Calculated properties

Calculations on AlH(Me-amd) adsorbed on Al/Ni-terminated NiAl(110) (Me-amd: N,N'-dimethylacetamidinate) with rev-vdW-DF2 yield a shortest adsorbate-to-substrate Al–Ni bond distance of 2.37 Å, a d_min(Al_ads-Al_surf) of 2.87 Å, a shortest adsorbate-to-substrate H–Ni bond distance of 1.57 Å, an Al–N bond length in the adsorbate of 1.93 Å, a longest C-N bond length in the adsorbate of 1.45 Å and an Al–C bond length in the adsorbate of 2.35 Å.